Calculated properties

Task: estimate the DD-PBE0 result for a substitutional nitrogen impurity (N_O) in an amorphous oxide of Ga and Zn in the atomic ratio 1:1 (at EF = E_CBM, against ½N2 and ½O2) (remark: a learned potential made the glass; not checked against measurements, and a related check on crystals missed; a single hole may be bound too weakly).
Answer: formation energy standard deviation among defect sites, charge 0 0.19 eV

Task: estimate the binary-encounter-Bethe (BEB) theory on G0W0 levels//ωB97X-D3(BJ) result for gaseous SbH2(OiPr) (name: dihydrido(isopropoxo)antimony) (remark: not checked against measurements).
Answer: total ionisation cross section σ_ion for 10 eV electrons 0.0298 Å², total ionisation cross section σ_ion for 12 eV electrons 0.705 Å², total ionisation cross section σ_ion for 15 eV electrons 2.52 Å², total ionisation cross section σ_ion for 20 eV electrons 6.22 Å², total ionisation cross section σ_ion for 30 eV electrons 11.4 Å² and total ionisation cross section σ_ion for 50 eV electrons 15.3 Å²

Q: What does r²SCAN give for a substitutional In impurity next to a substitutional In impurity in c-Si (lowest-energy configuration for each charge state)?
A: The ε(0/−) − Ev is 0.57 eV, the pressure coefficient of ε(0/-1) − EV is -2 meV/GPa and the pressure coefficient of EC − ε(0/-1) is -16 meV/GPa.

Task: estimate the r²SCAN result for a Si₂Ge≡Ge• centre near the SiO2/relaxed Si0.5Ge0.5(001) interface (0.5 Å into the Si0.5Ge0.5 from interface 2, total charge +1, reaction: Ge-H + H in a bond of the channel → bare Ge + H2) (remark: one path at one site in one model; the reactants have a lower arrangement; the same calculation in HSE06 missed its lab check).
Answer: activation barrier in the forward direction 1.32 eV and ΔE = E_final − E_initial 0.75 eV

Q: What does HSE06-D3(BJ)//r2SCAN+rVV10 with a ωB97M-V cluster correction give for the reaction O-WCl4* + H2 → O-WHCl3* + HCl (co-reactant's ligand exchange; following O-H* + WCl5 → O-WCl4* + HCl; the grafted W is bonded to one O and one OH of the surface) on α-cristobalite SiO2(101) with 4.9 single silanols per nm² (1.63 nm² cell) (remark: not checked against measurements)?
A: The adsorption energy prior to reaction, negative for binding is -0.11 eV, the reaction energy ΔE, separated reactants → separated products is 0.83 eV, the reaction energy from separated reactants to adsorbed products, before desorption is 0.58 eV and the desorption energy of the volatile product is 0.25 eV.

Task: estimate the r²SCAN result for Zn interstitial in a-La2O3 (charge state q = +2, electron chemical potential at midgap, average over the cells' most stable sites) (remark: not checked against measurements; a learned potential made the glass; the glass settled further in some cells).
Answer: heat of solution relative to bulk Zn -0.35 eV and E_sol vs. isolated Zn atom -1.82 eV

Task: estimate the harmonic transition-state theory on r2SCAN+rVV10//rev-vdW-DF2 result for the reaction Si2H6* → 2 SiH3* on Ni/Si-terminated NiSi(111) precovered with 1.7 CH2CHCH2 per nm² (1.16 nm² cell) (remark: the same calculation in rev-vdW-DF2 missed its lab check on clean surfaces' barriers; an adsorbed state may be short-lived; it may split as it lands; the saddle has no imaginary mode on a rigid slab; the surface itself rearranges; an earlier saddle may be higher).
Answer: decadic logarithm of the forward rate coefficient in s⁻¹ at 200 °C 10.5, decadic logarithm of the forward rate coefficient in s⁻¹ at 300 °C 10.5 and decadic logarithm of the forward rate coefficient in s⁻¹ at 400 °C 10.5

Q: What does LAK on r2SCAN geometries give for In2O3 (Ia-3) with Se on 3.12% of the In sites (9.5×10²⁰ cm⁻³) (periodic array of neutral dopants, site beside 6 O, at the undoped r2SCAN lattice, site symmetry 1, no spin-orbit coupling) (remark: not checked against measurements; another form is close in energy, and other methods may prefer it)?
A: The energy shift of the top of the valence band on doping, with the cores of the host atoms lined up is -0.023 eV, the Bloch spectral weight of the VB edge is 86 %, the Se-projected weight of the valence-band edge is 0.1 %, the CBM shift upon doping, with host-core alignment is 0.166 eV, the unfolded spectral weight of the conduction band minimum is 82 % and the proportion of the CBM wavefunction residing on Se is 3.3 %.

Q: What does HSE give for N on O's site with added H near the interface of amorphous Al2O3 on β-Ga2O3(-201) (distance into β-Ga2O3 from interface 1: 3.3 Å) (remark: one site in one model; includes a wider rearrangement of the stack; an unsure charge correction; the passivant doesn't stay bonded at the defect; not checked against measurements)?
A: The binding energy of H relative to a free H atom (positive if bound), charge state +5 before and after binding is 4.09 eV and the binding energy (positive if bound) relative to a free H atom (Fermi level at the VBM of β-Ga2O3) is 4.43 eV.

Q: What does harmonic transition-state theory on rev-vdW-DF2 give for the reaction Hf(CH3)2Cp2* → Hf(cyclo[CCHCHCHCH])(CH3)2(Cp)* + H* on Si-terminated HfSi(210) (axes b < c < a) (remark: this method missed its lab check on barriers; an adsorbate's ring lies on the surface, and has nearly left its metal)?
A: The base-10 logarithm of the per-site reverse rate constant in s⁻¹ at 300 °C and unit coverages is 1.3.

Task: estimate the CCSD(T)//ωB97X-D3(BJ) result for the homogeneous gas-phase protolytic reaction between NbH2F3 and H2 producing NbH3F2 and HF (remark: the same calculation in ωB97M-V missed its lab check on activation energies; its basis overbinds saddles with such heavy atoms, so the barrier is probably too low).
Answer: singlet TS enthalpy relative to isolated reactants (T = 298 K) 116.6 kJ/mol

Q: What does DD-PBE0 on HSE06 geometries give for Cl on O's site next to Sc on Zr's site in monoclinic ZrO2 (P21/c) (charge -1, spin 1/2, on the O site with 3 Zr at a mean 2.09 Å, about C1 symmetry, nucleus: Cl with 1 Sc at 2.40 Å, 2 Zr at 2.44 to 2.56 Å and 3 O at 2.69 to 2.74 Å, part of the defect, 2.44 Å from the atom with the most spin) (remark: the isotropic part lacks core polarization)?
A: The a_iso(³⁵Cl) is -2.07 MHz and the axial part b of the chlorine-35 hyperfine interaction (where A∥ = a + 2b) is 0.42 MHz.